| crystal | symmetry | case | method | remark | result |
|---|---|---|---|---|---|
| V2Co3Al | P4/mmm, tetragonal | - | HSE06 | - | volume 12.1 Å³/atom |
| AlGa3C2O2 | Fmm2, orthorhombic | - | PBEsol | - | calculated band gap 0.85 eV |
| Hg3Ag | Cmmm, orthorhombic | - | LDA | doubtful: it relaxed to a cell whose proportions differ from the given one's by over 8% | lowest optical phonon at the zone centre (negative if imaginary) 58.49 cm⁻¹ |
| 2H-WSe2 | - | shear strain of +1.5% between the [11-20] and [0001] directions | GFN1-xTB (tight binding) | - | energy relative to the unstrained cell 0.225 meV/atom; shear stress 0.247 GPa |
| Ca3TaN3 | Cmcm | - | PET-OMat-S (machine-learned potential) | without LO-TO splitting | highest zone-center phonon frequency 779 cm-1 |
| In4GaAsSb4 | Imm2, orthorhombic | ε_biax = +2.4% in the (001) plane | LDA | - | volume 31.8 Å³/atom |
| Hf8CN | Fm-3m, cubic | - | HSE06 | - | formation energy -0.48 eV/atom |
| Ba3Ca2SnS6 | C2 | on the lattice of Ba3Pb2SnS6 | PBEsol | - | static dielectric constant 24.3 |
| Pb2BO3Br | P321, trigonal | - | PBEsol | - | static dielectric constant 12.8 |
| SrHSI | P63mc, hexagonal | - | HSE06 | - | calculated band gap 4.99 eV |
| TaAg2In | P4mm, tetragonal | - | PET-OMAD-S (machine-learned potential) | - | shear modulus (Hill average) 43.69 GPa; Young's modulus (Hill average) 117.0 GPa; elastic constant C11 208.6 GPa; elastic constant C12 66.72 GPa; elastic constant C13 101.6 GPa; elastic constant C33 140.8 GPa |
| Ag2TlInI4 | P2/m, monoclinic | - | r2SCAN50 | - | calculated band gap 4.33 eV |